Simulation summary

r²SCAN predicts that CrFe7 (Fm-3m) has a lightness (L*) of 81, a CIELAB a* of -3, a colour coordinate b* of 3 and a CIELAB chroma C* of 5.
r²SCAN+U predicts that RbMnHP3O10 (C2/c) has a formation energy per atom of -2.32 eV atom⁻¹.
r²SCAN+rVV10 gives C32H30Si2 (P-1) an electron effective mass along the a axis of 0.67 m_0 and a conduction-band effective mass at 7° to the b direction of 14 m_0.
r²SCAN gives AgMoSbO6 (P-31c) an electric field gradient Vzz at Ag of 2.18 ×10²¹ V/m², a ηQ(Ag) of 0.00, an electric field gradient Vzz at Mo of 3.89 ×10²¹ V/m², a ηQ(Mo) of 0.00, a size of the Mo NMR quadrupolar coupling CQ of 2.07 MHz and a highest pure quadrupole resonance frequency of molybdenum of 0.620 MHz.